r2SCAN+rVV10 run on monoclinic HfZrO4 (space group P21/m), neutral vacancy on the hafnium sublattice, 24-site supercell, all Δμ = 0 relative to the elemental phases (remark: doubtful: it includes the strain energy of another functional's geometry) finished: E_form = 17.27 eV
PBEsol run on (11-20)-oriented rhombohedral WMoB4 surface (space group R3m), d_slab = 6.0 Å finished: DOS near EF (about ±0.2 eV) = 0.419 states/eV per atom
PBE run on rhombohedral InAlO3 (space group R3c) finished: formation energy from the elements = -2.20 eV atom⁻¹
LDA run on orthorhombic NaAgSc2TeSe3 (space group Pmmm) finished: formation energy from the elements = -1.12 eV atom⁻¹
PBEsol run on trigonal Cd4Se3Te (space group P3m1), aluminum-on-cadmium substitution (site 2 of 4), 1-in-16 replacement finished: substitutional energy = 0.31 eV
rev-vdW-DF2 run on monoclinic Ge2SSe (space group P21/m), two-dimensional crystal, 1L finished: cleavage energy = 0.50 J/m²
PBE run on rhombohedral YNbC2 (space group R-3m), neutral vacancy on the yttrium sublattice, 28-site supercell, all Δμ = 0 relative to the elemental phases finished: E_form = 6.45 eV
PBEsol run on (010)-oriented orthorhombic ZrTa surface (space group Cmmm), d_slab = 7.2 Å finished: mean nearest-neighbor separation = 2.844 Å, film thickness (nucleus to nucleus) = 4.980 Å, shortest nearest-neighbor distance = 2.707 Å
PBE+D3(BJ) run on trigonal NbMoSe3S (space group P3m1) finished: DOS near EF (about ±0.4 eV) = 0.415 states/eV per atom
PBE+D3(BJ) run on I-Cu2WS4 finished: formation energy from the elements = -0.46 eV atom⁻¹
r2SCAN run on inverse perovskite Sm3InN finished: calculated band gap Eg = 0.00 eV
r2SCAN run on (11-20)-oriented hexagonal HfMoN2 surface (space group P-6m2), d_slab = 7.4 Å finished: WF = 3.98 eV
LDA run on rhombohedral InGaSe2 (space group R3m), two-dimensional crystal, 2-layer slab finished: cleavage energy = 0.23 J/m²
PBE+D3 run on Sn2S3Se (space group Cm), sheet, 2 layers (remark: doubtful) finished: E_vac − E_CBM = 5.31 eV
LDA run on TaSe2 (space group P63/mmc) (remark: doubtful) finished: DOS near EF (about ±0.4 eV) = 0.664 states/eV per atom
PET-MAD-S 1.6+D3(BJ) (machine-learned potential) run on (10-10)-oriented hexagonal LiI surface (space group P63mc), d_slab = 4.0 Å finished: surface energy γ = 0.20 J/m²
PBE run on (110)-oriented tetragonal YSc4N5 surface (space group I4/m), d_slab = 15.3 Å finished: E_vac − E_CBM = 3.57 eV
PBE run on orthorhombic WRuO4 (space group Cmmm) finished: DOS near EF (about ±0.2 eV) = 0.466 states/eV per atom, arithmetic mean of the Voigt and Reuss shear moduli = 109.5 GPa, polycrystalline Young's modulus (Hill) = 286.4 GPa
HSE06+D3(BJ) run on orthorhombic La2TeSO2 (space group Aem2) finished: calculated band gap Eg = 0.63 eV
PBE run on monoclinic Mg2Cd3Te5 (space group Cm), neutral magnesium self-interstitial, 30-site supercell, all Δμ = 0 relative to the elemental phases finished: E_form = 1.33 eV
LDA run on (11-20)-oriented trigonal MgZn2O3 surface (space group P3m1), d_slab = 4.8 Å finished: surface energy γ = 1.40 J/m²
PBE run on orthorhombic W3Mo (space group Cmmm) finished: DOS near EF (about ±0.4 eV) = 0.521 states/eV per atom
PBE run on (010)-oriented orthorhombic Hf3ZrCN surface (space group Amm2), d_slab = 11.3 Å finished: DOS near EF (about ±0.2 eV) = 0.726 states/eV per atom
PBE run on cubic Sn3SiGe4 (space group P-43m), aluminum-on-tin substitution, 1-in-12 replacement (remark: doubtful: it includes the strain energy of another functional's geometry) finished: substitutional energy = -0.08 eV